Computed values

We ran DFT-PBEsol on NiHfSi in Pnma, orthorhombic and found that its total magnetic moment per atom is 0.0 μ_B/atom.
We ran DFT-r2SCAN on PtYb in Cmcm, orthorhombic and found that its total magnetic moment per atom is 0.0 μ_B/atom.
We ran DFT-r2SCAN on NaVN2 in I-42d and found that its total magnetic moment per atom is 0.0 μ_B/atom.
We ran DFT-PBE on Ta3Sn in Pm-3n and found that its total magnetic moment per atom is 0.0 μ_B/atom.
We ran DFT-r2SCAN on MnNd₂BaS₅ in I4/mcm, tetragonal (remark: 4f moments left out) and found that its total magnetic moment per atom is 0.0 μ_B/atom.
When copper manganese antimonide in P4/nmm, tetragonal is calculated with DFT-PBE, the total magnetic moment per atom is 0.0 μ_B/atom.
We ran DFT-r2SCAN on marcasite-type nickel diselenide and found that its total magnetic moment per atom is 0.0 μ_B/atom.
We ran DFT-PBE on Zr4VOs5 in P4/m and found that its total magnetic moment per atom is 0.0 μ_B/atom.
When barium carbide in Pa-3, cubic is calculated with DFT-PBE, the total magnetic moment per atom is 0.0 μ_B/atom.
When TcCu₂Br₆ in R-3, rhombohedral is calculated with r²SCAN+rVV10, the total magnetic moment per atom is 0.0 μ_B/atom.
When AlBO3 in P21/c is calculated with r²SCAN0, the total magnetic moment per atom is 0.0 μ_B/atom.
When KNi2Te3 in R-3m is calculated with DFT-r2SCAN, the total magnetic moment per atom is 0.0 μ_B/atom.
When PbAu₂P₂ in Cmcm, orthorhombic is calculated with r²SCAN+rVV10, the total magnetic moment per atom is 0.0 μ_B/atom.
When potassium hexaiodoplatinate(IV) in P4/mnc, tetragonal is calculated with DFT-r2SCAN, the total magnetic moment per atom is 0.0 μ_B/atom.
When alpha-ditungsten carbide in P-3m1, trigonal is calculated with DFT-r2SCAN, the total magnetic moment per atom is 0.0 μ_B/atom.
When Al₂FeZr₆ in P-62m, hexagonal is calculated with DFT-r2SCAN, the total magnetic moment per atom is 0.0 μ_B/atom.